Computed values

amorphous indium-zinc oxide (1:2 In:Zn), Zn atom (bonded to 4 O; 2.34 Å from the defect) at an O vacancy (charge +2; the missing O was bonded to 1 In and 3 Zn; nearest metals Zn at 2.1 Å, Zn at 2.3 Å, In at 2.6 Å, Zn at 2.9 Å and Zn at 2.9 Å); HSE06 on r2SCAN geometries (remark: such values missed their lab check; a learned potential made the glass); ⁶⁷Zn NQCC (C_Q) 20.9 MHz
amorphous In-Zn oxide (In:Zn = 1:1), Zn atom (neighbours O at 2.01, 2.03 and 2.07 Å; H at 1.73 Å; nearest metal Zn at 3.06 Å; 1.73 Å from the defect) at an O vacancy holding one H (charge -1; as H on metal; the missing O was bonded to 1 In and 2 Zn; nearest metals Zn at 1.7 Å, In at 1.9 Å, Zn at 2.0 Å, Zn at 3.1 Å and Zn at 3.4 Å); r2SCAN (remark: such values missed their lab check; a learned potential made the glass; it may ionize in a larger cell; metals trap two of the electrons, and in HSE06 such forms are almost never as stable as charge +1); ⁶⁷Zn NQCC (C_Q) 15.0 MHz; asymmetry ηQ of the quadrupole coupling tensor 0.82
amorphous In-Ga-Zn oxide (In:Ga:Zn = 1:3:6), Zn atom (bonded to 4 O; 3.40 Å from the defect) at interstitial H (charge +1; as a hydroxyl; nearest metals Zn at 2.3 Å, Ga at 2.5 Å, Ga at 2.6 Å, Zn at 2.7 Å and Ga at 3.1 Å); HSE06 on r2SCAN geometries (remark: such values missed their lab check; a learned potential made the glass); ⁶⁷Zn NQCC (C_Q) 19.3 MHz
amorphous gallium-zinc oxide (1:1 Ga:Zn), Zn atom (bonded to 4 O; 3.89 Å from the defect) at an O vacancy with one H 2.2 Å away (charge -1; as H on metal; the missing O was bonded to 2 Ga and 2 Zn; the metals nearest to the vacant site are Ga at 1.4 Å, Ga at 1.6 Å, Zn at 2.1 Å, Zn at 2.6 Å and Zn at 2.7 Å); LAK on r2SCAN geometries (remark: such values missed their lab check; a learned potential made the glass; metals trap two of the electrons); ⁶⁷Zn NQCC (C_Q) 35.5 MHz
amorphous In-Ga-Zn-O (In:Ga:Zn = 5:1:6), Zn atom (bonded to 4 O; 2.88 Å from the defect) at interstitial H (charge +1; as a hydroxyl; nearest metals Ga at 2.4 Å, In at 2.6 Å, Zn at 2.9 Å, In at 3.1 Å and In at 3.2 Å); r2SCAN (remark: such values missed their lab check; a learned potential made the glass); ⁶⁷Zn NQCC (C_Q) -13.6 MHz; asymmetry ηQ of the quadrupole coupling tensor 0.74
amorphous In-Ga-Zn-O (In:Ga:Zn = 2:1:3), Zn atom (bonded to 3 O; to 4 O without the defect; 1.77 Å from the defect) at an O vacancy (charge 0; the missing O was bonded to 2 In and 2 Zn; nearest metals In at 1.6 Å, Zn at 1.8 Å, In at 2.3 Å, Zn at 2.5 Å and Zn at 3.4 Å); HSE06 on r2SCAN geometries (remark: such values missed their lab check; a learned potential made the glass); ⁶⁷Zn NQCC (C_Q) 25.8 MHz
amorphous indium-zinc oxide (1:5 In:Zn), Zn atom (bonded to 3 O and 1 H; to 4 O without the defect; 1.60 Å from the defect) at an O vacancy holding one H (charge -1; as H on metal; the missing O was bonded to 1 In and 3 Zn; nearest metals Zn at 1.6 Å, Zn at 1.9 Å, In at 2.1 Å, Zn at 2.5 Å and Zn at 3.1 Å); LAK on r2SCAN geometries (remark: such values missed their lab check; a learned potential made the glass; it may ionize in a larger cell; metals trap two of the electrons, and in HSE06 such forms are almost never as stable as charge +1); ⁶⁷Zn NQCC (C_Q) 13.2 MHz
amorphous In-Ga-Zn-O (In:Ga:Zn = 2:3:1), Zn atom (bonded to 4 O; 3.40 Å from the defect) at interstitial H (charge -1; as a hydroxyl; nearest metals Ga at 2.6 Å, Ga at 2.6 Å, Ga at 2.8 Å, Ga at 3.4 Å and Zn at 3.4 Å); r2SCAN (remark: such values missed their lab check; a learned potential made the glass; it may ionize in a larger cell; metals trap two of the electrons, and in HSE06 such forms are almost never as stable as charge +1); ⁶⁷Zn NQCC (C_Q) 17.2 MHz; asymmetry ηQ of the quadrupole coupling tensor 0.51
amorphous gallium-zinc oxide (1:2 Ga:Zn), Zn atom (with a share of the trapped electrons; neighbours O at 2.02, 2.07 and 2.17 Å; nearest metal Zn at 2.40 Å; 3.74 Å from the defect) at interstitial H (charge -1; as a hydroxyl; nearest metals Ga at 2.4 Å, Ga at 2.5 Å, Zn at 2.8 Å, Ga at 2.8 Å and Zn at 3.3 Å); LAK on r2SCAN geometries (remark: such values missed their lab check; a learned potential made the glass; it may ionize in a larger cell; metals trap two of the electrons, and in HSE06 such forms are almost never as stable as charge +1; includes a lasting rearrangement of the glass; the sign means little, as η is near 1); ⁶⁷Zn NQCC (C_Q) 17.3 MHz; asymmetry ηQ of the quadrupole coupling tensor 0.91
amorphous gallium-zinc oxide (1:5 Ga:Zn), Zn atom (bonded to 3 O; 3.45 Å from the defect) at an O vacancy holding one H (charge -1; as H on metal; the missing O was bonded to 4 Zn; nearest metals Zn at 1.6 Å, Zn at 1.8 Å, Zn at 2.1 Å, Zn at 2.3 Å and Zn at 3.1 Å); r2SCAN (remark: such values missed their lab check; a learned potential made the glass; it may ionize in a larger cell; metals trap two of the electrons, and in HSE06 such forms are almost never as stable as charge +1); ⁶⁷Zn NQCC (C_Q) 49.9 MHz; asymmetry ηQ of the quadrupole coupling tensor 0.22
amorphous In-Ga-Zn-O (In:Ga:Zn = 1:1:4), Zn atom (bonded to 4 O; 3.13 Å from the defect) at an O vacancy holding one H (charge +1; as H on metal; the missing O was bonded to 2 Ga and 2 Zn; nearest metals Ga at 1.8 Å, Ga at 1.9 Å, Zn at 2.5 Å, Zn at 2.7 Å and Zn at 3.3 Å); r2SCAN (remark: such values missed their lab check; a learned potential made the glass; includes a lasting rearrangement of the glass; the sign means little, as η is near 1); ⁶⁷Zn NQCC (C_Q) 22.1 MHz; asymmetry ηQ of the quadrupole coupling tensor 0.90
amorphous indium-zinc oxide (1:3 In:Zn), Zn atom (bonded to 4 O; 3.99 Å from the defect) (the lower in coupling of 2 such) at an O vacancy with one H 3.9 Å away (charge -1; as H on metal; the missing O was bonded to 1 In and 3 Zn; the metals nearest to the vacant site are Zn at 1.5 Å, Zn at 1.7 Å, Zn at 1.8 Å, Zn at 2.6 Å and Zn at 2.9 Å); LAK on r2SCAN geometries (remark: such values missed their lab check; a learned potential made the glass; metals trap two of the electrons, and in HSE06 such forms are almost never as stable as charge +1); ⁶⁷Zn NQCC (C_Q) -20.8 MHz
a-InGaZnO4, Zn atom (bonded to 3 O and 1 H; to 4 O without the defect; 1.80 Å from the defect) at an O vacancy holding one H (charge -1; as H on metal; the missing O was bonded to 1 Ga and 3 Zn; nearest metals Zn at 1.6 Å, Zn at 1.8 Å, Ga at 1.9 Å, Zn at 2.0 Å and In at 3.4 Å); HSE06 on r2SCAN geometries (remark: such values missed their lab check; a learned potential made the glass; metals trap two of the electrons, and in HSE06 such forms are almost never as stable as charge +1; the sign means little, as η is near 1); ⁶⁷Zn NQCC (C_Q) -20.9 MHz
amorphous In-Ga-Zn oxide (In:Ga:Zn = 1:4:1), Zn atom (neighbours O at 1.91, 1.96 and 2.04 Å; H at 1.72 Å; nearest metal Zn at 2.76 Å; 1.72 Å from the defect) at an O vacancy holding two H (charge 0; as two H on metals; the missing O was bonded to 1 In, 1 Ga and 2 Zn; nearest metals Zn at 1.9 Å, Zn at 2.0 Å, In at 2.2 Å, Ga at 2.3 Å and Ga at 3.6 Å); r2SCAN (remark: such values missed their lab check; a learned potential made the glass; includes a lasting rearrangement of the glass); ⁶⁷Zn NQCC (C_Q) -20.8 MHz; asymmetry ηQ of the quadrupole coupling tensor 0.80
amorphous In-Ga-Zn-O (In:Ga:Zn = 3:1:1), Zn atom (bonded to 5 O; to 4 O without the defect; 3.70 Å from the defect) at an O vacancy holding one H (charge -1; as H on metal; the missing O was bonded to 3 In and 1 Ga; nearest metals Ga at 1.6 Å, In at 1.8 Å, In at 2.3 Å, In at 2.7 Å and In at 3.4 Å); HSE06 on r2SCAN geometries (remark: such values missed their lab check; a learned potential made the glass; metals trap two of the electrons, and in HSE06 such forms are almost never as stable as charge +1); ⁶⁷Zn NQCC (C_Q) 31.6 MHz
amorphous indium-zinc oxide (5:1 In:Zn), Zn atom (bonded to 4 O; 2.34 Å from the defect) at interstitial H (charge +1; as a hydroxyl; nearest metals Zn at 2.3 Å, Zn at 2.3 Å, In at 2.5 Å, In at 2.6 Å and In at 2.7 Å); r2SCAN (remark: such values missed their lab check; a learned potential made the glass); ⁶⁷Zn NQCC (C_Q) 16.9 MHz; asymmetry ηQ of the quadrupole coupling tensor 0.58
amorphous indium-zinc oxide (2:1 In:Zn), Zn atom (bonded to 4 O; to 5 O without the defect; 3.58 Å from the defect) at interstitial H (charge -1; as H on metal; nearest metals In at 2.0 Å, In at 2.1 Å, In at 2.8 Å, In at 3.0 Å and Zn at 3.0 Å); LAK on r2SCAN geometries (remark: such values missed their lab check; a learned potential made the glass; usually not the lowest form at this charge; includes a lasting rearrangement of the glass); ⁶⁷Zn NQCC (C_Q) -24.1 MHz
amorphous gallium-zinc oxide (2:1 Ga:Zn), Zn atom (bonded to 4 O; 3.44 Å from the defect) at interstitial H (charge -1; as H on metal; nearest metals Zn at 1.7 Å, Ga at 1.7 Å, Ga at 2.8 Å, Ga at 3.0 Å and Ga at 3.4 Å); HSE06 on r2SCAN geometries (remark: such values missed their lab check; a learned potential made the glass; usually not the lowest form at this charge; the sign means little, as η is near 1); ⁶⁷Zn NQCC (C_Q) -18.2 MHz